Within r²SCAN, Au2 Mg1 Si2 Sr1 (space group #164) (using the SrMgCu2Si2 cell parameters) is found to have a density of states N(E) averaged over approximately E_F ± 0.2 eV of 0.336 states/eV per atom. Ca1 S1 Se1 Y1 (space group #160) (+2.4% shear deformation between [0001] and [1-100]) was studied in optPBE-vdW, where its density of states N(E) averaged over approximately E_F ± 0.2 eV equals 0.374 states/eV per atom, its avg. Fermi velocity v_F equals 5.857 10⁵ m/s, its total energy per atom referenced to zero strain equals 2.492 meV per atom and its τ equals 1.418 GPa.